DFT results

We ran DD-r2SCAN on copper substituting for hafnium in zircon-type HfO<sub>4</sub>Si (in its lowest form at each charge) (remark: not checked against measurements) and found that its trace of the relaxation volume tensor for q = -1, E<sub>F</sub> at the VBM is -2.6 Å^3 and its Ω<sub>rel</sub> for q = -1 with E<sub>F</sub> at the conduction-band minimum is -6.5 Å^3.
We ran DFT-r2SCAN on titanium substituting for cobalt in epsilon-CoSi (remark: not checked against measurements) and found that its defect relaxation volume is 10.4 Å^3, its m<sub>loc</sub> (solute) is 0.6 Bohr magnetons, its change in total magnetic moment due to the defect is 2.9 Bohr magnetons, its dE_f/dε for biaxial strain in the (001) plane, tension positive is -197 meV/% and its strain derivative of the defect formation energy under uniaxial tension along [100] is -71 meV/%.
When Cl on O's site in beta-Ga2O3 (space group C2/m) (in its lowest form at each charge) is calculated with DFT-HSE06 (remark: not checked against measurements), the trace of the relaxation volume tensor for q = +1, E<sub>F</sub> at the VBM is 9.7 Å^3, the Ω<sub>rel</sub> for q = +1 with E<sub>F</sub> at the conduction-band minimum is 17.1 Å^3, the gradient of formation energy against tensile biaxial strain, (001) plane, charge +1, p-type limit (E<sub>F</sub> at VBM) is -104 meV/% and the formation energy strain slope, uniaxial tension ∥ [100], q = +1, E<sub>F</sub> − E<sub>VBM</sub> = 0 is -6 meV/%.
We ran DFT-r2SCAN on a vacancy of Ga next to interstitial H in CuAu-I ordered InGaAs2 (space group P-4m2) (an ordered alloy, in its lowest form at each charge) (remark: not checked against measurements) and found that its relaxation volume ΔV<sub>rel</sub> of the 0 charge state is -5.8 Å^3, its strain derivative of the formation energy in charge state 0 under tensile biaxial strain in the (001) plane is 10 meV/%, its min ∂E<sub>form</sub>/∂ε for uniaxial stress along tetragonal [100], tension positive, minimum taken over orientations, charge state q = 0 is -13 meV/% and its max ∂E<sub>form</sub>/∂ε for uniaxial stress along tetragonal [100], tension positive, maximum taken over orientations, charge state q = 0 is 23 meV/%.
When the complex formed by an arsenic monovacancy and nitrogen substituting for arsenic in zinc-blende AsGa (space group F-43m) (in its lowest form at each charge) is calculated with DFT-r2SCAN, the trace of the relaxation volume tensor for q = -1, E<sub>F</sub> at the VBM is -51.9 Å^3, the Ω<sub>rel</sub> for q = -1 with E<sub>F</sub> at the conduction-band minimum is -69.7 Å^3, the lower bound over defect orientations of the formation energy change per unit tensile biaxial strain in the (001) plane, charge -1, Fermi level at VBM is 171 meV/%, the biaxial strain coefficient of the defect formation energy ((001) plane, tensile positive), highest value over all orientations, charge state -1, Fermi energy at the valence-band edge is 443 meV/%, the lowest slope of formation energy vs. tensile strain among defect orientations, uniaxial stress along [110], charge -1, Fermi level at the valence band maximum is 70 meV/% and the maximum strain derivative of the defect formation energy over orientations, uniaxial tension along [110], charge state -1, Fermi level at the VBM is 218 meV/%.
We ran DFT-r2SCAN on a substitutional yttrium impurity in fcc Au (remark: the same calculation in PBEsol missed its lab check) and found that its defect relaxation volume is 8.4 Å^3, its dE_f/dε for biaxial strain in the (111) plane, tension positive is -44 meV/% and its strain derivative of the defect formation energy under uniaxial tension along [100] is -5 meV/%.
We ran DFT-r2SCAN on Ge on Co's site in CoSi2 (space group Fm-3m) and found that its relaxation volume in a 192-site supercell is 10.7 Å^3, its separation between the defect atom and its nearest Si neighbour is 2.50 Å and its Bader charge of the Ge defect atom is -0.90 e.
We ran DFT-r2SCAN on titanium in an interstitial position in polar orthorhombic HfO<sub>2</sub> (space group Pca2<sub>1</sub>) (in the lowest form on its migration path) (remark: depends on the cell's size; not checked against measurements) and found that its trace of the relaxation volume tensor for q = +2, E<sub>F</sub> at the VBM is 17.8 Å^3 and its Ω<sub>rel</sub> for q = +2 with E<sub>F</sub> at the conduction-band minimum is 21.3 Å^3.
We ran r2SCAN (VASP) on magnesium replacing ruthenium at the intrinsic stacking fault on the (111) plane in Ru (space group Fm-3m) and found that its relaxation volume at a bulk-like site far from the fault plane is 3.4 Å^3.
We ran DFT-r2SCAN on Ru on Si's site in TiSi2 (space group Fddd) (with a the shortest axis and c the longest) and found that its relaxation volume in a 192-site supercell is 3.4 Å^3, its separation between the defect atom and its nearest Ti neighbour is 2.53 Å, its Δr(Ru), displacement of the defect atom from the site centre is 0.30 Å and its Bader charge of the Ru defect atom is -0.93 e.
We ran DFT-HSE06 on a vacancy of O next to a vacancy of O in wurtzite ZnO (space group P63mc) (in its lowest form at each charge) (remark: the pair may not be bound; not checked against measurements) and found that its relaxation volume ΔV<sub>rel</sub> of the 0 charge state is -14.8 Å^3, its strain derivative of the formation energy in charge state 0 under tensile biaxial strain in the (001) plane is 167 meV/%, its rate of change of the formation energy with uniaxial-stress tensile strain along [100], q = 0, lowest value over orientations is 45 meV/% and its strain derivative of the defect formation energy for uniaxial stress along [100] (tensile strain positive), charge state 0, maximum over defect orientations is 48 meV/%.
When interstitial Sn in 3C-SiC (space group F-43m) (in the lowest form on its migration path) is calculated with DFT-PBEsol (remark: a rival form or path lies close; not checked against measurements), the trace of the relaxation volume tensor for q = +4, E<sub>F</sub> at the VBM is 20.0 Å^3 and the Ω<sub>rel</sub> for q = +4 with E<sub>F</sub> at the conduction-band minimum is 17.5 Å^3.
When a nickel-vacancy complex in fcc Ag (in the lowest form on its migration path) is calculated with RPBE (remark: a rival form or path lies close; the same calculation in PBEsol missed its lab check), the defect relaxation volume is -12.6 Å^3.
When the complex formed by hydrogen in an interstitial position and nitrogen substituting for oxygen in MgO (space group Fm-3m) (in its lowest form at each charge) is calculated with DFT-HSE06 (remark: the pair may not be bound; not checked against measurements), the trace of the relaxation volume tensor for q = -2, E<sub>F</sub> at the VBM is 17.6 Å^3, the Ω<sub>rel</sub> for q = -2 with E<sub>F</sub> at the conduction-band minimum is -3.0 Å^3, the lower bound over defect orientations of the formation energy change per unit tensile biaxial strain in the (001) plane, charge -2, Fermi level at VBM is -275 meV/%, the biaxial strain coefficient of the defect formation energy ((001) plane, tensile positive), highest value over all orientations, charge state -2, Fermi energy at the valence-band edge is -238 meV/%, the lowest slope of formation energy vs. tensile strain among defect orientations, uniaxial stress along [110], charge -2, Fermi level at the valence band maximum is -139 meV/% and the maximum strain derivative of the defect formation energy over orientations, uniaxial tension along [110], charge state -2, Fermi level at the VBM is -108 meV/%.
We ran r2SCAN (VASP) on substitutional Hf on the Ge site at the I3 (T2) (0001) stacking fault in Ge (space group P6<sub>3</sub>/mmc) (charge 0) and found that its relaxation volume at a bulk-like site far from the fault plane is 14.4 Å^3.
When carbon in an interstitial position in PtSi (space group Pnma) is calculated with DFT-PBEsol (remark: the crystal distorts easily, so it may depend on the cell; a host atom left its site as it relaxed; may depend on the cell's size), the relaxation volume in a 192-site supercell is 12.1 Å^3, the separation between the defect atom and its nearest Si neighbour is 1.80 Å and the Bader charge of the C defect atom is -2.18 e.
When zirconium in an interstitial position in c-Si (in its lowest form at each charge) is calculated with DFT-r2SCAN (remark: the spin is unsure), the trace of the relaxation volume tensor for q = +2, E<sub>F</sub> at the VBM is 18.3 Å^3, the Ω<sub>rel</sub> for q = +2 with E<sub>F</sub> at the conduction-band minimum is 12.6 Å^3, the gradient of formation energy against tensile biaxial strain, (001) plane, charge +2, p-type limit (E<sub>F</sub> at VBM) is -140 meV/%, the lowest slope of formation energy vs. tensile strain among defect orientations, uniaxial stress along [110], charge +2, Fermi level at the valence band maximum is -71 meV/% and the maximum strain derivative of the defect formation energy over orientations, uniaxial tension along [110], charge state +2, Fermi level at the VBM is -61 meV/%.
When a molybdenum monovacancy in Al<sub>5</sub>Mo (space group R-3c) is calculated with DFT-r2SCAN, the relaxation volume in a 192-site supercell is 1.3 Å^3 and the distance from the vacancy to the nearest Al atom is 2.65 Å.
We ran DFT-HSE06 on Cl on O's site next to interstitial O in α-Al2O3 (space group R-3c) (in its lowest form at each charge) (remark: not checked against measurements) and found that its trace of the relaxation volume tensor for q = -1, E<sub>F</sub> at the VBM is 21.5 Å^3, its Ω<sub>rel</sub> for q = -1 with E<sub>F</sub> at the conduction-band minimum is 13.3 Å^3, its gradient of formation energy against tensile biaxial strain, (001) plane, charge -1, p-type limit (E<sub>F</sub> at VBM) is -672 meV/%, its lowest slope of formation energy vs. tensile strain among defect orientations, uniaxial stress along [100], charge -1, Fermi level at the valence band maximum is -241 meV/% and its maximum strain derivative of the defect formation energy over orientations, uniaxial tension along [100], charge state -1, Fermi level at the VBM is -229 meV/%.
We ran HSEsol on the complex formed by fluorine substituting for oxygen and aluminum substituting for tin in rutile O<sub>2</sub>Sn (space group P4<sub>2</sub>/mnm) (in its lowest form at each charge) (remark: not checked against measurements) and found that its trace of the relaxation volume tensor for q = +1, E<sub>F</sub> at the VBM is -6.0 Å^3 and its Ω<sub>rel</sub> for q = +1 with E<sub>F</sub> at the conduction-band minimum is 2.5 Å^3.
When phosphorus trapped by the copper vacancy in Al<sub>2</sub>Cu (space group I4/mcm) (P next to 2 Cu and 8 Al) is calculated with DFT-r2SCAN (remark: rough, from a coarse k-mesh), the defect relaxation volume is 4.0 Å^3.
When an indium-vacancy complex in fcc Al (in the lowest form on its migration path) is calculated with DFT-PBEsol (remark: this method missed its lab check), the defect relaxation volume is 3.8 Å^3.
When Cl on O's site in cubic Y2O3 (space group Ia-3) (in its lowest form at each charge) is calculated with DFT-r2SCAN (remark: not checked against measurements), the trace of the relaxation volume tensor for q = +1, E<sub>F</sub> at the VBM is 11.8 Å^3, the Ω<sub>rel</sub> for q = +1 with E<sub>F</sub> at the conduction-band minimum is 16.2 Å^3, the lower bound over defect orientations of the formation energy change per unit tensile biaxial strain in the (001) plane, charge +1, Fermi level at VBM is -134 meV/%, the biaxial strain coefficient of the defect formation energy ((001) plane, tensile positive), highest value over all orientations, charge state +1, Fermi energy at the valence-band edge is -74 meV/%, the lowest slope of formation energy vs. tensile strain among defect orientations, uniaxial stress along [110], charge +1, Fermi level at the valence band maximum is -107 meV/% and the maximum strain derivative of the defect formation energy over orientations, uniaxial tension along [110], charge state +1, Fermi level at the VBM is 10 meV/%.
When Al on Ga's site next to a vacancy of Ga in zinc-blende GaP (space group F-43m) (in the lowest form on its migration path) is calculated with DFT-HSE06 (remark: a rival form or path lies close; not checked against measurements), the trace of the relaxation volume tensor for q = -3, E<sub>F</sub> at the VBM is -11.5 Å^3 and the Ω<sub>rel</sub> for q = -3 with E<sub>F</sub> at the conduction-band minimum is -1.9 Å^3.
When silver in an interstitial position in diamond (C) (in the lowest form on its migration path) is calculated with DFT-r2SCAN (remark: this method missed its lab check), the trace of the relaxation volume tensor for q = +1, E<sub>F</sub> at the VBM is 24.4 Å^3 and the Ω<sub>rel</sub> for q = +1 with E<sub>F</sub> at the conduction-band minimum is 25.2 Å^3.
We ran DFT-PBEsol on a substitutional lithium impurity in α-Co (remark: the same calculation in RPBE missed its lab check) and found that its defect relaxation volume is 0.1 Å^3, its dE_f/dε for biaxial strain in the (001) plane, tension positive is 6 meV/% and its strain derivative of the defect formation energy under uniaxial tension along [100] is 2 meV/%.
We ran DD-r2SCAN on the complex formed by an oxygen monovacancy and nitrogen substituting for oxygen in tetragonal GeO<sub>2</sub> (in its lowest form at each charge) (remark: not checked against measurements) and found that its trace of the relaxation volume tensor for q = +1, E<sub>F</sub> at the VBM is 3.5 Å^3, its Ω<sub>rel</sub> for q = +1 with E<sub>F</sub> at the conduction-band minimum is 11.8 Å^3, its gradient of formation energy against tensile biaxial strain, (001) plane, charge +1, p-type limit (E<sub>F</sub> at VBM) is -65 meV/% and its formation energy strain slope, uniaxial tension ∥ [100], q = +1, E<sub>F</sub> − E<sub>VBM</sub> = 0 is -17 meV/%.
When O trapped at a vacancy of Ru in RuSi (space group Pm-3m) (O next to 2 Si and 1 Ru) is calculated with DFT-r2SCAN (remark: rough, from a coarse k-mesh), the defect relaxation volume is 0.9 Å^3.
When interstitial P in zinc-blende SiGe (space group F-43m) (an ordered alloy, in the lowest form on its migration path) is calculated with DFT-HSE06 (remark: a rival form or path lies close; not checked against measurements), the trace of the relaxation volume tensor for q = -1, E<sub>F</sub> at the VBM is 18.7 Å^3 and the Ω<sub>rel</sub> for q = -1 with E<sub>F</sub> at the conduction-band minimum is 21.5 Å^3.
We ran DFT-r2SCAN on a substitutional osmium impurity in Ta (space group Im-3m) and found that its relaxation volume in a 216-site supercell is -5.6 Å^3, its separation between the defect atom and its nearest Ta neighbour is 2.80 Å and its Bader charge of the Os defect atom is -1.89 e.
When F migration by the interstitial mechanism in TaSi2 (space group P6222) (at the highest saddle for diffusion in three dimensions, F next to 2 Si and 1 Ta) is calculated with DFT-r2SCAN (remark: rough, from a coarse k-mesh), the defect relaxation volume is 13.0 Å^3.
We ran DFT-HSE06 on carbon substituting for nitrogen in sinoite (N<sub>2</sub>OSi<sub>2</sub>) (in its lowest form at each charge) (remark: not checked against measurements) and found that its trace of the relaxation volume tensor for q = -1, E<sub>F</sub> at the VBM is 7.1 Å^3, its Ω<sub>rel</sub> for q = -1 with E<sub>F</sub> at the conduction-band minimum is -2.2 Å^3, its gradient of formation energy against tensile biaxial strain, (001) plane, charge -1, p-type limit (E<sub>F</sub> at VBM) is -92 meV/% and its formation energy strain slope, uniaxial tension ∥ [100], q = -1, E<sub>F</sub> − E<sub>VBM</sub> = 0 is -33 meV/%.